* adsorbed ruthenium cluster of 5 atoms on clean monoclinic WO₃(001), lowest in energy among the heaped or upright isomers: r2SCAN+rVV10 minimum Ru–Ru distance within the cluster 2.28 Å, d_min to surface O 2.00 Å, Σq_Bader over the cluster atoms 1.81 e, ms of the cluster (Hirshfeld, net) 3.5 μ_B, cluster/support interaction energy with the isolated cluster kept at its adsorbed geometry (positive for attraction) 8.43 eV